Computed values

1. rhombohedral Ni2Co2Ru3 (space group R-3m, No. 166): PBEsol transverse speed of sound in a polycrystal 3.699 km/s, elastic Debye temperature 538.3 K
2. cubic Laves phase Cr2Ti, Ca_Cr center, sublattice concentration 1/16: PBEsol substitution energy 5.16 eV
3. Zr4BN2 (space group P21/m), neutral N interstitial, 28-atom cell: PBEsol (remark: doubtful: it relaxed to a cell whose proportions differ from the given one's by over 8%) density of states within about 0.4 eV of the Fermi level 0.398 states/eV per atom
4. cubic RhRuHf2 (110) (space group Fm-3m, No. 225), film 9.1 angstroms in thickness: HSE06 density of states within about 0.2 eV of the Fermi level 0.382 states/eV per atom
5. tetragonal ZnMg2O3 (space group I4/mmm, No. 139), P_O center (next to 2 Mg and 4 Zn), sublattice concentration 1/15: r2SCAN (remark: doubtful: the moment doesn't fit the electron count, so bands are partly filled on this k-mesh) net spin moment of the cell 0.751 μB, largest spin moment on one atom 0.240 μB
6. SrScAgSe3 (space group Cmcm): PET-OMat-S+D3(BJ) (machine-learned potential) elastic Debye temperature 249.0 K
7. MnBiVO5 (space group P1), Cu substituting for Mn, 1 in 4: PBEsol+DMFT largest lasting moment of a d shell in the paramagnet 4.818 μB, largest instantaneous moment of a d shell 4.837 μB
8. Ba3Fe2SnO9 (space group P4/mmm), neutral Ba vacancy (site 2 of 2), 30-atom cell: r2SCAN (remark: doubtful) net spin moment of the cell 15.88 μB